Computed values

[HSE06+BSE] Ga1 In1 O6 Sc2 [#164], -3% uniaxial strain along [0001]: n(589 nm) with excitonic effects = 2.138
[SevenNet-l3i5 (machine-learned potential)] Ca1 Lu1 N1 O1 [#51]: ΔHf = -2.27 eV/atom
[DFT-r2SCAN] Ga1 Li2 S4 Sc1 [#82]: ΔHf = -1.52 eV/atom
[DFT-r2SCAN] Ag1 Br2 K1 Li3 N1 [#160]: ΔHf = -0.93 eV/atom
[DFT-HSE06] Mg4 S1 Te3 [#8]: calculated Eg = 2.79 eV
[HSE06+D3] 3R-MoS2 [#160]: frequency of the lowest Γ-point optical mode (negative values denote imaginary frequencies) = 301.2 1/cm
[PET-OMat-S (machine-learned potential)] RhNiSb [P4/nmm] (remark: without LO-TO splitting): highest optical phonon frequency at Γ = 248 1/cm
[DFT-HSE06] As1 Ge1 P1 Zn1 [#160]: DOS within ~0.2 eV of EF = 0.014 states/eV per atom, Voigt–Reuss–Hill shear modulus = 42.03 GPa, Young's modulus (Voigt–Reuss–Hill average) = 104.4 GPa, elastic stiffness coefficient c11 = 143.0 GPa, elastic stiffness coefficient c12 = 49.41 GPa, elastic stiffness coefficient c13 = 25.54 GPa
[DFT-r2SCAN] Al2 Ca1 Pt1 [#160]: ΔHf = -0.86 eV/atom
[DFT-PBEsol] Hf2NbV5S12 [P1]: effective mass of electrons = 0.89 m_0
[PET-OMat-S+D3(BJ) (machine-learned potential)] gamma-InSe [R3m] (remark: without LO-TO splitting): highest optical phonon frequency at Γ = 221 1/cm; vs measured: highest zone-centre phonon = 225 cm⁻¹ (γ (3R), single crystal, A1 nonpolar mode, Raman scattering)
[DFT-PBEsol] Cu1 Mn3 N1 [#115]: calculated Eg = 0.00 eV